monoclinic BaAu$_{2}$In$_{3}$ in C2/m; r²SCAN; mean Bader charge (Ba) 1.32 e; mean Bader charge (Au) -1.08 e; mean Bader charge (In) 0.28 e
monoclinic Ca$_{8}$RhAg$_{2}$ in C2/m; r²SCAN; mean Bader charge (Ca) 1.14 e; mean Bader charge (Rh) -3.69 e; mean Bader charge (Ag) -2.70 e
MgFeP in P4/nmm; r²SCAN; mean Bader charge (Mg) 1.64 e; mean Bader charge (Fe) 0.27 e; mean Bader charge (P) -1.91 e
orthorhombic YCu$_{2}$GaAl in Imm2; r²SCAN; mean Bader charge (Y) 1.72 e; mean Bader charge (Cu) -0.90 e; mean Bader charge (Ga) -1.19 e; mean Bader charge (Al) 1.28 e
cubic ordered Rb$_{0.875}$Na$_{0.125}$Si in Pa-3; r²SCAN; mean Bader charge (Rb) 0.75 e; mean Bader charge (Na) 0.79 e; mean Bader charge (Si) -0.75 e
rhombohedral KAg$_{2}$YCl$_{6}$ in R3; r2SCAN+rVV10; mean Bader charge (K) 0.86 e; mean Bader charge (Ag) 0.62 e; mean Bader charge (Y) 2.19 e; mean Bader charge (Cl) -0.72 e
orthorhombic Ba$_{6}$In$_{5}$ in Immm; r²SCAN; mean Bader charge (Ba) 1.09 e; mean Bader charge (In) -1.31 e
rhombohedral Hg$_{3}$(BO$_{3}$)$_{2}$ in R-3c; r2SCAN+rVV10; mean Bader charge (Hg) 1.08 e; mean Bader charge (B) 2.40 e; mean Bader charge (O) -1.34 e
orthorhombic Mg$_{3}$Pd$_{4}$Pt$_{3}$P$_{2}$ in Cmmm; r²SCAN; mean Bader charge (Mg) 1.60 e; mean Bader charge (Pd) -0.62 e; mean Bader charge (Pt) -0.89 e; mean Bader charge (P) 0.16 e
C11H16N2O4S in P21; r2SCAN+rVV10; mean Bader charge (C) 0.49 e; mean Bader charge (H) 0.13 e; mean Bader charge (O) -1.22 e; mean Bader charge (N) -1.35 e; mean Bader charge (S) 0.00 e
monoclinic C$_{4}$H$_{8}$CrO$_{5}$ in C2/c; r2SCAN+U+rVV10; mean Bader charge (Cr) 1.47 e; mean Bader charge (H) 0.21 e; mean Bader charge (C) 0.81 e; mean Bader charge (O) -1.27 e
tetragonal Fe$_{3}$GeN in P-4m2; r²SCAN; mean Bader charge (Fe) 0.60 e; mean Bader charge (Ge) -0.33 e; mean Bader charge (N) -1.48 e
triclinic C$_{12}$H$_{16}$Cl$_{5}$N$_{2}$Sb in P-1; r2SCAN+rVV10; mean Bader charge (N) -1.37 e; mean Bader charge (H) 0.16 e; mean Bader charge (Sb) 1.69 e; mean Bader charge (C) 0.16 e; mean Bader charge (Cl) -0.67 e
tetragonal Zr$_{3}$Pd$_{12}$Ag in P4/mmm; r²SCAN; mean Bader charge (Zr) 1.81 e; mean Bader charge (Pd) -0.46 e; mean Bader charge (Ag) 0.11 e
orthorhombic Pd$_{8}$AuAl$_{2}$ in Immm; r²SCAN; mean Bader charge (Pd) -0.45 e; mean Bader charge (Au) -0.21 e; mean Bader charge (Al) 1.91 e
BiCrIrO6 in P42nm; r2SCAN+U; mean Bader charge (Bi) 2.47 e; mean Bader charge (Cr) 1.95 e; mean Bader charge (Ir) 1.96 e; mean Bader charge (O) -1.06 e
monoclinic K$_{2}$AgP$_{4}$O$_{12}$ in Cc; r²SCAN; mean Bader charge (K) 0.90 e; mean Bader charge (Ag) 1.18 e; mean Bader charge (P) 3.86 e; mean Bader charge (O) -1.54 e
orthorhombic BaMg$_{10}$Au$_{2}$ in Fmmm; r²SCAN; mean Bader charge (Ba) 0.99 e; mean Bader charge (Au) -2.92 e
K₃Ca₂USe₆ in C2/m, No. 12; r2SCAN+rVV10; mean Bader charge (K) 0.80 e; mean Bader charge (Ca) 1.50 e; mean Bader charge (U) 2.05 e; mean Bader charge (Se) -1.24 e
NbHBr6 in P-1; r2SCAN+rVV10; mean Bader charge (Nb) 2.15 e; mean Bader charge (H) 0.28 e; mean Bader charge (Br) -0.41 e
tetragonal ScCo$_{2}$RhC in P4/mmm; r²SCAN; mean Bader charge (Sc) 1.60 e; mean Bader charge (Co) 0.05 e; mean Bader charge (Rh) -0.58 e; mean Bader charge (C) -1.13 e
MnFeRh4Ga2 in P4/mmm; r²SCAN; mean Bader charge (Mn) 0.86 e; mean Bader charge (Fe) 0.76 e; mean Bader charge (Rh) -0.68 e; mean Bader charge (Ga) 0.56 e
orthorhombic Cs$_{2}$LiWF$_{6}$ in Pmmn; r2SCAN+U; mean Bader charge (Cs) 0.92 e; mean Bader charge (Li) 0.93 e; mean Bader charge (W) 2.18 e; mean Bader charge (F) -0.82 e
hexagonal CaScIn in P6$_{3}$/mmc; r²SCAN; mean Bader charge (Ca) 1.25 e; mean Bader charge (Sc) 1.25 e; mean Bader charge (In) -2.50 e